DFT results

vdW-DF-C09 gives AlLaSeS in Pm (remark: doubtful: it includes the strain energy of another functional's geometry) a ΔH_mix relative to LaAlSe2 (P21/m) and LaAlS2 (P21/m) of 21.09 meV per atom.